Calculated properties

Formula  Theory  Remark  E<sub>f</sub> [CH<sub>4</sub>(g)/H<sub>2</sub>O(g)/H<sub>2</sub>(g) reference] [eV]
CHC(O)CHC(CH)O adsorbed on Ir(100)  r2SCAN+rVV10//rev-vdW-DF2  the same calculation in rev-vdW-DF2 missed its lab check  5.37